Simulation summary

Formula & Symmetry & System & Functional & Remark & Voronoi spin population of the atom [electrons] & s-orbital spin population in the atom's PAW sphere [electrons] & p contribution to the site's PAW-sphere spin magnetisation [electrons] & Atomic d spin population ρ$_{d}$ (PAW sphere) [electrons] & f-electron spin density integrated over the atomic PAW sphere [electrons] \\
\hline
polar orthorhombic HfO$_{2}$ & Pca2$_{1}$ & point defect W$_{\mathrm{Hf}}$, charge 0, spin 1, about C1 symmetry, nucleus: W with 7 O at 2.04 to 2.25 Å, part of the defect and with the most spin & HSE06 & the electron may be partly the host's own & 1.532 & 0.070 & 0.006 & 1.460 & 0.001 \\